DFT results

Calculations on V_O with added H near the a-SiO2/a-InGaZnO4 interface (model 2) (0.5 Å into the amorphous InGaZnO4 from interface 2) with HSE06 (remark: one site in one model; not checked against measurements) yield a binding energy (positive if bound) relative to a free H atom (charge +1 before and after) of 4.23 eV. Calculations on an O vacancy with added H near the interface of amorphous Al2O3 on amorphous In3GaZn2O8 (5.2 Å into the amorphous Al2O3 from interface 1) with HISS (remark: one site in one model; a nearby site is lower; a lower state of another sort isn't counted; a lower structure may be missing; the passivant doesn't stay bonded at the defect; includes a wider rearrangement of the stack; not checked against measurements) yield a binding energy (positive if bound) relative to a free H atom (Fermi level at the VBM of amorphous In3GaZn2O8) of 6.36 eV, a binding energy (positive if bound) relative to a free H atom (Fermi level at mid-gap of amorphous In3GaZn2O8) of 4.77 eV and a binding energy (positive if bound) relative to a free H atom (Fermi level at the CBM of amorphous In3GaZn2O8) of 3.18 eV.